DFT results

amorphous-phase InGaZnO4, O atom (bonded to 3 Ga; to 1 In and 2 Ga without the defect; 3.19 Å from the defect) at interstitial H (charge -1; as a hydroxyl; nearest metals Zn at 2.4 Å, In at 2.6 Å, In at 2.6 Å, Zn at 2.8 Å and In at 3.2 Å) by HSE06 on r²SCAN geometries (remark: such values missed their lab check; a learned potential made the glass; it may ionize in a larger cell; metals trap two of the electrons, and in HSE06 such forms are almost never as stable as charge +1; includes a lasting rearrangement of the glass) -> ¹⁷O quadrupolar coupling constant C_Q 5.54 MHz